Computed values

Mn8Ge [I4/mmm], gap: HSE06, wavelength: 365, period: 100, width: 30, height: 150 / PBEsol, with independent particles / film's refractive index n at 365 nm: 2.41 / film's extinction coefficient k at 365 nm: 4.04
ZnCr₅Se₈ [#12], gap: HSE06, wavelength: 365, period: 100, width: 30, height: 150 / r2SCAN, with independent particles / film's refractive index n at 365 nm: 3.00 / film's extinction coefficient k at 365 nm: 1.54
Sr2Ti2As2OF2 [I4/mmm], gap: own, wavelength: 365, period: 100, width: 30, height: 150 / r2SCAN, with independent particles / film's refractive index n at 365 nm: 2.68 / film's extinction coefficient k at 365 nm: 1.52
manganese tetraboride (MnB₄) [#58] / r2SCAN, with independent particles / film's refractive index n at 365 nm: 3.48
Re₂N [#194], gap: HSE06, wavelength: 365, period: 100, width: 30, height: 150 / PBEsol, with independent particles / film's refractive index n at 365 nm: 3.93 / film's extinction coefficient k at 365 nm: 2.55
ScOs₃B₄ [#63], gap: HSE06, wavelength: 365, period: 100, width: 30, height: 100 / r2SCAN, with independent particles / film's refractive index n at 365 nm: 3.95 / film's extinction coefficient k at 365 nm: 2.41
La₅InTe₄ [#87], gap: HSE06, wavelength: 365, period: 100, width: 30, height: 150 / PBEsol, with independent particles / film's refractive index n at 365 nm: 2.82 / film's extinction coefficient k at 365 nm: 1.42
Ba3Ru2O9 [R-3m], gap: HSE06, wavelength: 365, period: 100, width: 30, height: 150 / r2SCAN, with independent particles / film's refractive index n at 365 nm: 1.73 / film's extinction coefficient k at 365 nm: 1.28
AgSnF6 [P-1], gap: G0W0, wavelength: 365, period: 100, width: 30, height: 150 / r2SCAN with the gap of VASP's G0W0 from r2SCAN, with independent particles / film's refractive index n at 365 nm: 1.62 / film's extinction coefficient k at 365 nm: 0.00
SrMg₉Al₃ [#12], gap: HSE06, wavelength: 365, period: 100, width: 30, height: 150 / PBEsol, with independent particles / film's refractive index n at 365 nm: 0.57 / film's extinction coefficient k at 365 nm: 3.22
Fe2TiO5 [Cmcm], gap: G0W0, wavelength: 365, period: 100, width: 30, height: 150 / r2SCAN+U with the gap of VASP's G0W0 from r2SCAN, with independent particles / film's refractive index n at 365 nm: 3.02 / film's extinction coefficient k at 365 nm: 0.53
GdAgSb₂ [#129], gap: HSE06, wavelength: 365, period: 100, width: 30, height: 150 / r2SCAN, with independent particles / film's refractive index n at 365 nm: 2.81 / film's extinction coefficient k at 365 nm: 2.64
9R-BaMnO3 [R-3m], gap: own, wavelength: 365, period: 100, width: 30, height: 150 / r2SCAN, with independent particles / film's refractive index n at 365 nm: 2.89 / film's extinction coefficient k at 365 nm: 1.09
BaZn₂Sb₂ [#62], gap: HSE06, wavelength: 365, period: 100, width: 30, height: 150 / PBEsol, with independent particles / film's refractive index n at 365 nm: 2.80 / film's extinction coefficient k at 365 nm: 3.27
NbPt₂ [#71], gap: HSE06, wavelength: 365, period: 100, width: 30, height: 150 / PBEsol, with independent particles / film's refractive index n at 365 nm: 3.45 / film's extinction coefficient k at 365 nm: 3.78
Sr₂Pd₄Sn₃ [#189], gap: HSE06, wavelength: 365, period: 100, width: 30, height: 150 / r2SCAN, with independent particles / film's refractive index n at 365 nm: 1.83 / film's extinction coefficient k at 365 nm: 1.89